{"compound": "titanium mononitride", "space_group": "Fm-3m", "system": "self-supporting film (orientation (100), thickness 1.06 nm), 5 atomic planes, ordered array of 5.6 N adatoms per nm² on the upper surface, at 300 K, current flow in the [001] direction", "method": "PBEsol on rescaled r2SCAN geometries", "remark": "not checked against measurements", "ballistic-limit G/W [G₀/nm]": 13.6, "ballistic Landauer conductance per cross-sectional area G/A [×10¹⁵ S/m²]": 1.00, "per-area ballistic conductance ratio (G/A)/(G/A)_bulk": 0.883, "CRTA conductivity divided by the bulk value at identical τ": 0.715, "ballistic conductance ratio G/G_clean (same crystallographic direction)": 0.837}